| compound | space group | case | functional | remark | result |
|---|---|---|---|---|---|
| anatase TiO2:Sc (2 Sc replacing Ti, 1 O vacancy, 12-formula-unit cell) | - | most stable configuration found, fully relaxed cell, P1 symmetry, ideal anatase axes with a ≤ b | PBEsol on r2SCAN+rVV10 geometries | this method missed its lab check | ε∞ along a 5.98; ε^∞_bb 5.47; cc component of the high-frequency dielectric tensor ε∞ 5.50 |
| hydroxylated h-La2O3(0001) with 10.0 OH/nm² | - | reaction O-Hf(NMe2)3* + H2O → O-Hf(NMe2)2(OH)* + HNMe2 (co-reactant's ligand exchange; following O-H* + Hf(NMe2)4 → O-Hf(NMe2)3* + HNMe2; the grafted Hf is bonded to one O and two OH of the surface), 1.20 nm² slab cell | rev-vdW-DF2//r2SCAN+rVV10 | not checked against measurements | pre-reaction adsorption energy, negative when bound -0.81 eV; reaction energy ΔE, separated reactants → separated products -0.68 eV; E_rxn with the gaseous product still adsorbed, relative to the separated reactants -0.66 eV; ΔE_des of the gaseous product -0.02 eV |
| reaction Ir(MeCp)(cod)(g) + 28 H2O(g) → Ir(s) + 14 CO2(g) + 75/2 H2(g) | - | cod: 1,5-cyclooctadiene | optB88-vdW//rev-vdW-DF2 | this method missed its lab check, putting depositions too far uphill | reaction energy without zero-point or thermal corrections 11.43 eV; ΔrG at 200 °C, pi = 1 bar for every gas -6.92 eV; ΔrG at 300 °C, pi = 1 bar for every gas -9.36 eV; ΔrG at 400 °C, pi = 1 bar for every gas -11.90 eV |
| dissociative attachment process e + SiOF → O + SiF⁻ in the gas phase | - | - | PBE0-D3(BJ)//ωB97X-D3(BJ) | not checked against measurements | reaction threshold energy from thermochemistry at 0 K 4.60 eV |
| Ru(acac)3 on Ru(0001) | - | acac: acetylacetonate | rev-vdW-DF2 | an adsorbed state has a lower form, perhaps behind a barrier | change in zero-point energy upon adsorption -0.1 eV; q_Bader(ads) -1.10 e; ΔWF on adsorption, 1.59 nm² per adsorbate -1.43 eV; upper end of the adsorbate's harmonic vibrational spectrum 3111 1/cm |
| elementary step cyclo[CH2CH2CH2CH2CH]* → cyclo[CH2CH2CH2CHCH]* + H* on the Mo(110) surface | - | - | optB88-vdW//rev-vdW-DF2 | the same calculation in rev-vdW-DF2 missed its lab check | activation energy (Ea) relative to the adsorbed reactant state 0.25 eV |
| gas-phase dissociation Hguan → (CH3)2CHNHC(N(CH3)2)NC(CH3)2 + H | - | parent molecule: N,N'-diisopropyl-N'',N''-dimethylguanidine | r2SCAN-D4//ωB97X-D3(BJ) | not checked against measurements | bond dissociation energy (BDE) at 0 K 3.46 eV |
| NH2/NH-terminated β-Si3N4(0001) (6.0 NH2 nm⁻², 6.0 NH nm⁻²) | - | band of the N-H stretch of hydrogen-bonded NH2 bonded to Hf and Si (one mode per cell) at the reacting site after the step N-H* + Hf(OMe)4 → N-Hf(OMe)3* + MeOH, lateral cell size 1.5 nm² | DFT-PBEsol | the product may have lower forms | mean bond distance of the stretching bonds 1.041 angstrom |
| gas-phase dissociation SnH3(SMe)⁻ → SnH3 + SMe⁻ | - | - | ωB97M-V//ωB97X-D3(BJ) | not checked against measurements | dissociation energy D_0 1.26 eV |
| clean NiSi(010) (Pnma setting, b the shortest axis) | - | C atom (in C2H5; bonded to 2 H and C, and to Si of the surface; one of 2 alike) of reacted GaEt3 (split into C2H5Ga (on Ni) and 2 × C2H5 (on Si)), at a coverage of 0.89/nm² | RPBE ΔSCF on r2SCAN+rVV10 geometries | its lab check passed, but had no case like this; the thin slab distorts; the surface is metastable, as it has a lower form; other products may be lower | C 1s core-level binding energy relative to EF (calibrated against one experimental peak) 283.78 eV |
| one molecule of Cl2 on freestanding holey graphene with one carbon hexagon removed and the 6 C atoms bordering the hole exchanged for N | - | at the maximum of the minimum-energy path through the sheet | r2SCAN+rVV10 | - | vertical distance from the center of mass (COM) to the sheet's midplane 0.95 angstrom; in-plane separation between the molecular center of mass (COM) and the center of the defect 0.25 angstrom; acute angle between the molecule's axis and the sheet's normal 15 degrees; QTAIM charge of the molecule 0.00 e; minimum Cl(molecule)–N(membrane) separation 2.86 angstrom; Cl-Cl bond length in the molecule 1.953 Å |
| breaking of the Ge-Si bond in a cluster model of SiGe, GeH(OH)2-SiH3, on reaction with HF in the aqueous phase | - | associative pathway, 3 additional explicit waters, etchant concentration 1 mol/L | r2SCAN-D4/SMD//B3LYP-D4 | this method missed its lab check; in ωB97M-V/SMD it lies below a neighboring minimum, so is no barrier from that side | ΔG‡(TS1) relative to separated reactants (Ge–F formation + 2 H transfers, 25 °C) 37.1 kJ/mol; free energy at 25 °C of the third activated complex (2 hydrogen transfers) with the separated reactants taken as zero 131.2 kJ/mol |
| a-SiOCN (11 at.% H, Si40O40N18C10H14 supercell) | - | one HCl molecule, at the bottleneck of one simulation cell, centered 1.96 Å from the nearest atom of the unperturbed glass, shortest guest–host contact H···O 2.07 Å | r2SCAN+rVV10 | not checked against measurements; the glass is a bond-switching model; for the intact gas, which may also react with the glass | Ea for permeation (highest transition state on the easiest route through the glass vs. the free gas) 0.17 eV; diffusion barrier (highest point on the lowest-barrier path through the glass, relative to the lowest-energy site) 0.76 eV; permeation-barrier zero-point correction ΔE_ZPE 0.05 eV |
| α-quartz SiO2(0001) with 9.7 geminal silanols per nm² | - | etch step (*O)2SiF2 + PF3(g) → (*O)SiF3 + *OPF2 (PF3 breaking the Si-O back bond), 1.44 nm² cell | HSE06-D3(BJ)//r2SCAN+rVV10 with a CCSD(T) cluster correction | not checked against measurements | initial-state adsorption energy Ead (negative for binding) -0.22 eV; reaction energy ΔEr (product relative to isolated reactants) 1.76 eV |
| amorphous Al2O3 with 7.2 OH per nm², carrying the product of O-H* + Ru(PhEt)(Et-chd) → O-Ru(PhEt)(Et-chd·H)* | - | reaction Ru(PhEt)(Et-chd·H)* + H2 → RuH(PhEt)(Et-chd·H)* + H* (with that H on an atom that held the fragment), 1.11 nm² cell, gas at 10 Pa | transition-state theory on optB88-vdW//r2SCAN+rVV10 | not checked against measurements; a by-product's leaving isn't counted; a lower path may exist; a product has no bond to the surface, and might desorb; one patch of a glass that a learned potential made; other bonds change too; the adsorbed and transition states count from slightly different forms of the surface; the product can fall back, so it assumes a further step that takes 1 s; the reference surface relaxed to a lower form; the slab has a lower form; the surface rearranged as it relaxed; with estimated vibrations | log₁₀ of the net reaction rate per surface site (s⁻¹) at 150 °C, side reactions ignored -5.5; log₁₀ of the net reaction rate per surface site (s⁻¹) at 250 °C, side reactions ignored -3.7; log₁₀ of the net reaction rate per surface site (s⁻¹) at 350 °C, side reactions ignored -2.6; log₁₀ of the net reaction rate per surface site (s⁻¹) at 450 °C, side reactions ignored -3.1 |
| Ge (Fd-3m) with Te on 1.56% of the Ge sites (6.8×10²⁰ cm⁻³) | - | periodic array of neutral dopants, at the undoped r2SCAN lattice, site symmetry -43m | DFT-r2SCAN | not checked against measurements | average Te nearest-neighbor distance 2.726 angstrom; Te displacement from the substitutional site 0.00 angstrom; avg. NN bond length of the replaced host atom (undoped) 2.458 angstrom |
| Ge | - | interstitial hydrogen atom paired with a substitutional tin dopant (H_i–Sn_Ge), overall spin moment 0 μB when the defect charge is +1, 1 μB when it is 0, metastable arrangement when it is +1 | DFT-HSE06 | one charge is never the lowest (negative U); the pair isn't bound at some charges; one charge would lose its carrier to a band | mass-weighted structural difference ΔQ = (Σ mi ΔR_i²)^½ between charge states +1 and 0 2.06 amu^½ Å; maximum atomic displacement between charge states +1 and 0 0.14 angstrom |
| organosilicate glass (SiCOH) with one methyl group to three Si (modelled as Si30C10O55H30) | - | reaction Si-CH3 + NH3 → Si-NH2 + CH4 of one molecule with one Si-CH3 bond, at one 1.83 Å bond picked as typical, with the attacked Si bonded to 3 O and 1 C, and the leaving C to 3 H and 1 Si at angles of 109°, 111° and 112° to the bond | PBE0-D3(BJ) on r2SCAN+rVV10 geometries | the glass is a bond-switching model | theoretical Eg(Γ) before the molecule arrives 7.95 eV; theoretical band gap Eg of the simulation cell (Γ point, pre-reactive complex) 6.71 eV; theoretical supercell bandgap at the Γ point in the transition state 6.19 eV; theoretical Γ-point band gap of the product supercell 7.17 eV |
| Ta(110) with 1/4 ML of substitutional Ge in the topmost layer | - | - | RPBE | the clean slab's structure differs between functionals; the added element's arrangement is assumed | vacuum work function 4.16 eV |
| Si(100)-(2×1), with one H on each dimer atom | - | C atom (in CH3; bonded to 3 H, and to Si of the surface) of reacted ZnMe2 (split into CH3Zn (on Si) and CH3 (on Si)), coverage 0.85 per nm² | r2SCAN ΔSCF on r2SCAN+rVV10 geometries | its lab check passed, but had no case like this; other products may be lower | C 1s BE (vs. E_vac of the adsorbate-free surface, one-point calibration to experiment) 289.01 eV |
| baddeleyite-type HfO2 | - | interstitial iridium atom (Ir_i), overall spin moment 1 μB when the defect charge is 0, 0 μB when it is -1, metastable arrangement when it is 0 | DFT-HSE06 | one charge is never the lowest (negative U); the host also self-traps holes; such values missed their lab check | emission linewidth at 0 K for hole capture by the -1 charge state 0.46 eV |
| the reaction Co(tmeda)Cl2(g) + 16/3 SiH2I2(g) → CoSi2(s) + tmeda(g) + 8/3 SiI4(g) + 2/3 SiHCl3(g) + 5 H2(g) | - | tmeda: tetramethylethylenediamine | RPBE//rev-vdW-DF2 | this method missed its lab check, putting depositions too far uphill | reaction energy without zero-point or thermal corrections -1.84 eV; ΔrG at 200 °C, pi = 1 bar for every gas -3.10 eV; ΔrG at 300 °C, pi = 1 bar for every gas -3.31 eV; ΔrG at 400 °C, pi = 1 bar for every gas -3.53 eV |
| dissociative attachment process e + SiF3 → F + SiF2⁻ in the gas phase | - | - | r2SCAN-D4//ωB97X-D3(BJ) | not checked against measurements | reaction threshold energy from thermochemistry at 0 K 4.29 eV |
| a-La2O3/a-SiO2 stack | - | O atom (bonded to 2 Si at 1.63 to 1.68 Å and 1 La at 2.80 Å; 1.4 Å into the amorphous SiO2 from the interface) in a stack | HSE06 ΔSCF | atoms' shifts narrowly missed their lab check; one small model of the interface; includes this model's interface dipole | O 1s chemical shift from the average binding energy in the bulk-like region of the amorphous La2O3 3.11 eV |
| an isolated pair of neutral Cu and I atoms | - | lowest electronic state found, spin-unrestricted | scalar-relativistic r2SCAN | - | expectation value of the total spin-squared operator S² at r = 1.3 Å 0.00; expectation value of the total spin-squared operator S² at r = 1.4 Å 0.00; expectation value of the total spin-squared operator S² at r = 1.5 Å 0.00; expectation value of the total spin-squared operator S² at r = 1.6 Å 0.00; expectation value of the total spin-squared operator S² at r = 1.8 Å 0.00; expectation value of the total spin-squared operator S² at r = 2 Å 0.00 |
| t-ZrO2 (110) slab in vacuum (P42/nmc, 6 cation layers) | - | indexed to lattice parameters 3.6, 3.6 and 5.2 Å, both faces N-substituted, each with 1 × (2 N for 3 O) per 26 Å² cell | r2SCAN+rVV10 | not checked against measurements; it may have no barrier to the lower form; only metastable | mean bond distance from N to its 4 nearest-neighbor cations at the surface where the vacuum level is higher 2.21 angstrom; average partial charge (Bader) of N with cation coordination number 4 at the higher-vacuum-level termination -1.73 e; mean bond distance from O to its 2 nearest-neighbor cations at the surface where the vacuum level is higher 2.03 angstrom; average partial charge (Bader) of O with cation coordination number 2 at the higher-vacuum-level termination -1.30 e |
| pair of neutral Zr and Pt atoms in vacuum | - | lowest electronic state obtained, classical binary collision, repulsive part of the potential only, energy in the centre-of-mass frame | scalar-relativistic MP2 | not checked against measurements; far from CCSD(T), as second order isn't enough | elastic momentum-transfer cross section Qm at 100 eV 4.89 Å²; elastic momentum-transfer cross section Qm at 300 eV 3.31 Å² |
| 4H-SiC | P63mc | N on C's site next to a vacancy of Si, 4H polytype, charge -2, spin 1/2, on the hexagonal site of C and the quasi-cubic site of Si, about C1 symmetry, nucleus: C with 4 Si at 1.87 to 1.90 Å, 2.91 Å from the atom with the most spin | r2SCAN on HSE06 geometries | - | net spin within the atom's Voronoi cell 0.039 electrons |
| pair of neutral He and Nb atoms in vacuum | - | in the lowest electronic state located | scalar-relativistic r2SCAN | - | HOMO energy at 0.3 Å -4.57 eV; HOMO energy at 0.35 Å -4.19 eV; HOMO energy at 0.4 Å -3.80 eV; HOMO energy at 0.45 Å -3.53 eV; HOMO energy at 0.5 Å -3.35 eV; HOMO energy at 0.6 Å -3.11 eV |
| tetragonal P42/nmc ZrO2 with Nb substituting 6.25% of the cation sites and N substituting 3.12% of the anion sites | - | cell and ions relaxed to zero stress, single Zr30Nb2O62N2 SQS cell | DFT-HSE06 | not checked against measurements | shortest pseudocubic lattice parameter 5.074 angstrom; intermediate pseudocubic lattice constant 5.075 angstrom; longest cell edge in the pseudocubic setting 5.215 angstrom |
| dangling bond on nitrogen bridging two silicon atoms, with hydrogen introduced, near the interface of a Si2N2O film on (001)-oriented Si | - | at a depth of 4.6 Å in amorphous Si2N2O from interface 1 | DFT-r2SCAN | one site in one model; this method missed its lab check | N-H bond length, charge state 0 1.022 angstrom; harmonic-approximation N-H stretch wavenumber ν̃ at q = 0 3432 1/cm; anharmonic N-H stretch LVM frequency, charge state 0 3288 1/cm; harmonic N-D bond-stretching wavenumber, charge state q = 0 2507 1/cm; N-D local vibrational mode (LVM) frequency with anharmonic correction, charge state 0 2430 1/cm |
| rutile TiO2 | P42/mnm, no. 136 | platinum replacing titanium (PtTi) | r2SCAN with HSE06 band edges | - | highest stable charge state 2 e; minimum stable charge state -2 e |